DFT results

Mg-for-Mo substitution at the CSL interface of tetragonal MoSi2(110) and TiN(111) (Ti-terminated), A = 0.71 nm² per solute, coincidence lattice of 4:9 surface meshes, azimuthal rotation 0.1°, TiN strained by 0.9% and 0.6% / DFT (PBEsol) (remark: the same calculation in r2SCAN missed its lab check; an idealized interface, with no sites tried inside the TiN; the conductor would break within itself first) / Rice-Wang change in work of separation per solute atom, solute on the TiN fracture surface (negative if embrittling): -0.86 eV
Fe-doped Σ3 (111)[1-10] symmetric tilt grain boundary of fcc Cu, area per solute atom of 0.66 nm² / r2SCAN meta-GGA (remark: only its sign was checked against measurements) / change in ideal work of separation per segregant atom, Rice-Wang thermodynamic model, segregant at its most favourable site on either fracture surface (negative if embrittling): -0.02 eV / areal change in separation energy caused by the solute, for the most favorable site on either fracture surface: 0.00 J/m²